formula & symmetry & case & lab value & theory & remark & result \\
\hline
Tl3AsS3 & R3m & +2% biaxial strain in the (11-20) plane, other dimensions held & - & HSE06@PBE & - & theoretical minimum vertical band gap 1.502 eV \\
Rb2ZrF6 & P-3m1 & - & - & GGA-PBE & without LO-TO splitting & highest optical phonon frequency at Γ 554 cm⁻¹ \\
B20 CrSi & - & +1% biaxial strain in the (001) plane & unstrained CrSi (cubic, P213): density 5.42 g/cm³ & GGA-PBEsol & - & ρ 5.549 g/cm^3; average distance from each atom to its closest neighbor 2.300 Å; shortest center-to-vertex distance in the Cr coordination polyhedron 2.300 Å; maximum first-shell bond length around chromium 2.822 Å; lattice strain perpendicular to the (001) planes -0.597 % \\
TiCr2 & P63/mmc & on the lattice of HfCr2 & - & GGA-PBEsol & - & mean density of states in a window of roughly ±0.4 eV centred on EF 0.858 states/eV per atom \\